| compound | case | theory | remark | ⁷⁵As isotropic hfcc [MHz] | b(⁷⁵As) (anisotropic hf term, A∥ = a + 2b) [MHz] |
|---|---|---|---|---|---|
| zincblende gallium arsenide | arsenic–vacancy defect pair (AsGa–VGa), charge 0, spin 1/2, about C1 symmetry, nucleus: As with 3 Ga at 2.43 to 2.46 Å, with the most spin | DD-PBE0 on HSE06 geometries | probably depends on the cell's size; the isotropic part lacks core polarization | 288 | 127 |